{"compound": "Ba7Al4Si9", "space_group": "Fmm2", "method": "r2SCAN", "nearest neighbours (Al–Si) [Å]": 2.45, "nearest neighbours (Si–Si) [Å]": 2.45, "nearest neighbours (Ba–Si) [Å]": 3.36}
{"compound": "potassium hydrogen selenite (KHSeO₃)", "space_group": "P1̄", "method": "r2SCAN + SOC", "valence spin splitting [meV]": 0.00, "valence spin splitting coefficient α [eV Å]": 0.00, "conduction spin splitting [meV]": 0.00, "conduction spin splitting coefficient α [eV Å]": 0.00}
{"compound": "RuRh₂Pd₂", "space_group": "P3̄m1", "method": "r2SCAN", "mean Bader basin volume (Ru) [Å³]": 13.2, "mean Bader basin volume (Rh) [Å³]": 14.0, "mean Bader basin volume (Pd) [Å³]": 14.8}
{"compound": "TaW₅", "space_group": "C2/m", "method": "r2SCAN", "plasma frequency [eV]": 6.25, "rms Fermi velocity [×10⁵ m/s]": 8.44, "resistivity times mean free path [×10⁻¹⁶ Ω m²]": 11.6, "lowest plasma frequency [eV]": 6.14, "highest plasma frequency [eV]": 6.35, "resistivity times mean free path along best axis [×10⁻¹⁶ Ω m²]": 11.2}
{"compound": "NbVCo₂", "space_group": "P4/mmm", "method": "r2SCAN", "quadrupole coupling size (V) [MHz]": 0.213, "highest NQR line (V) [MHz]": 0.046, "field gradient Vzz (Co) [×10²¹ V/m²]": -0.15, "field gradient's asymmetry (Co)": 0.00, "quadrupole coupling size (Co) [MHz]": 1.53, "highest NQR line (Co) [MHz]": 0.329}
{"compound": "La₄Al", "space_group": "C2/m", "method": "r2SCAN", "shear modulus [GPa]": 15.5, "Young's modulus [GPa]": 39.3, "Poisson ratio": 0.26, "density [g/cm³]": 5.87, "hydrostatic bulk modulus [GPa]": 27.1, "universal anisotropy index": 2.8}
{"compound": "SrCa₂LaAu₄", "space_group": "R3̄m", "method": "r2SCAN", "formation energy [eV per atom]": -0.82}
{"compound": "Mg4Ag5Zn", "space_group": "P4/mmm", "method": "r2SCAN", "resistivity times mean free path along worst axis [×10⁻¹⁶ Ω m²]": 11.2}
{"compound": "PbGaBrCl₂", "space_group": "P2₁/m", "method": "r2SCAN + SOC", "valence spin splitting [meV]": 0.00, "valence spin splitting coefficient α [eV Å]": 0.00, "conduction spin splitting [meV]": 0.00, "conduction spin splitting coefficient α [eV Å]": 0.00}
{"compound": "Mg₂NiIrGe₂", "space_group": "Ibam", "method": "r2SCAN", "reflectance (450 nm) [%]": 35, "reflectance (550 nm) [%]": 47, "reflectance (633 nm) [%]": 47, "reflectance (650 nm) [%]": 48}
{"compound": "Zr₂Pt₂Ge", "space_group": "P4/mbm", "method": "r2SCAN", "interband ε2 (0.5 eV)": 28, "interband ε2 (0.75 eV)": 51, "interband ε2 (1 eV)": 37, "interband ε2 (1.25 eV)": 34, "interband ε2 (1.5 eV)": 31, "interband ε2 (2 eV)": 27}
{"compound": "Fe₃RuPt₁₂", "space_group": "P4/mmm", "method": "r2SCAN", "sizes of spin moments (with spin-orbit coupling, Fe) [μB]": 3.57, "sizes of spin moments (with spin-orbit coupling, Ru) [μB]": 1.71}
{"compound": "BaSr₇Mn₃Ti₅O₂₄", "space_group": "Cm", "method": "r2SCAN+U", "electron density of states mass [m_e]": 0.90, "effective density of conduction states at 300 K [per cm³]": 2.2e+19, "distance to the next conduction band of its spin [eV]": 0.05, "hole mass [m_e]": 1.9, "hole density of states mass [m_e]": 4.2, "effective density of valence states at 300 K [per cm³]": 2.2e+20}
{"compound": "GdYO₃", "space_group": "Pnma", "method": "r2SCAN", "nearest neighbours (Y–O) [Å]": 2.22, "nearest neighbours (Gd–O) [Å]": 2.25}
{"compound": "Mn4Ni4GeSi3", "space_group": "Pm", "method": "r2SCAN", "remark": "metallic, and in good metals electrons carry most of the heat", "bulk over shear modulus": 1.80, "longitudinal sound speed [km/s]": 6.08, "transverse sound speed [km/s]": 3.44, "mean sound speed [km/s]": 3.82, "Debye temperature [K]": 494, "minimum lattice thermal conductivity [W/(m K)]": 1.4}
{"compound": "MgAg2ZnGa2", "space_group": "P21/m", "method": "r2SCAN", "reflectance (450 nm) [%]": 72, "reflectance (550 nm) [%]": 71, "reflectance (633 nm) [%]": 69, "reflectance (650 nm) [%]": 70}
{"compound": "Rb₂NpF₈", "space_group": "I4/mmm", "method": "r2SCAN", "volume [Å³ per atom]": 21.9}
{"compound": "LaRuSbO", "space_group": "P4/nmm", "method": "r2SCAN", "field gradient Vzz (O) [×10²¹ V/m²]": 0.07, "field gradient's asymmetry (O)": 0.00, "quadrupole coupling size (O) [MHz]": 0.042, "highest NQR line (O) [MHz]": 0.012}
{"compound": "Cm3NbO7", "space_group": "Cmcm", "method": "HSE06", "calculated band gap [eV]": 3.71}
{"compound": "Y3Rh4In", "space_group": "P4/mmm", "method": "r2SCAN", "colour CIELAB (L*)": 74, "colour CIELAB (a*)": 3, "colour CIELAB (b*)": 10, "colour CIELAB (C*)": 11}
{"compound": "SrPd₄Sn₂", "space_group": "I4/mcm", "method": "r2SCAN", "interband ε2 (3 eV)": 8.5, "interband ε2 (5 eV)": 5.3}
{"compound": "Fe₂CoSn₃", "space_group": "Cmmm", "method": "r2SCAN", "site moments (Fe) [μB]": 2.69, "site moments (Co) [μB]": 1.66}
{"compound": "Nb₃PoBr₇", "space_group": "P3m1", "method": "r2SCAN+rVV10", "hole mass (in the ab plane) [m_e]": 14, "hole mass (along c) [m_e]": 5.2}
{"compound": "yttrium monoxide (YO)", "space_group": "Pmmn", "method": "r2SCAN", "magnetic moment [μB per atom]": 0.00}
{"compound": "YMg₂Pt₃", "space_group": "P4/mmm", "method": "r2SCAN", "states at Fermi level with spin-orbit coupling [per eV per atom]": 0.28, "cohesive energy with spin-orbit coupling [eV/atom]": 4.77}
{"compound": "TaMo2B2", "space_group": "P4/mbm", "method": "r2SCAN", "states at the Fermi level [per eV per atom]": 0.48}
{"compound": "Mo₂Rh₅Ir", "space_group": "Amm2", "method": "r2SCAN", "elastic constant (C11) [GPa]": 568, "elastic constant (C12) [GPa]": 200, "elastic constant (C13) [GPa]": 194, "elastic constant (C22) [GPa]": 517, "elastic constant (C23) [GPa]": 192, "elastic constant (C33) [GPa]": 519}
{"compound": "Y₄N₂SeS₂", "space_group": "C2/m", "method": "r2SCAN", "bulk modulus [GPa]": 80}
{"compound": "Tl₃NpI₈", "space_group": "C222", "method": "r2SCAN+U", "magnetic moment [μB per atom]": 0.25}
{"compound": "Ta₃WMo₈", "space_group": "Immm", "method": "r2SCAN", "mean Bader charge (Ta) [e]": 0.62, "mean Bader charge (W) [e]": -0.26, "mean Bader charge (Mo) [e]": -0.20}
{"compound": "Rb2U2O7", "space_group": "P21/c", "method": "r2SCAN shifted to the HSE06 gap", "onset of direct absorption at 1 per μm [eV]": 3.85, "calculated onset above band gap [eV]": 0.21, "onset of direct absorption at 10 per μm [eV]": 4.17, "direct absorption at 589 nm [per μm]": 0.00, "efficiency of an ideal solar cell 0.5 μm thick by direct absorption [%]": 0.3}
{"compound": "Li₅TcO₆", "space_group": "C2/m", "method": "r2SCAN shifted to the HSE06 gap", "refractive index at 589 nm (at 48° from c)": 2.72, "refractive index at 589 nm (along b)": 2.78, "refractive index at 589 nm (at 28° from a)": 2.85}